formula, theory, remark, log10 of the rate constant for desorption in s⁻¹ at 200 °C, log10 of the rate constant for desorption in s⁻¹ at 300 °C, log10 of the rate constant for desorption in s⁻¹ at 400 °C
adsorbed CH3F on the Mo–Si-terminated t-MoSi2(110) surface (t = tetragonal), detailed balance with unit sticking on rev-vdW-DF2, this method missed its lab check on binding energies, 11.1, 11.7, 12.0
Mo(110) with adsorbed MoO2Cl2, detailed balance with unit sticking on RPBE//rev-vdW-DF2, the same calculation in rev-vdW-DF2 missed its lab check on binding energies, -12.0, -6.7, -3.1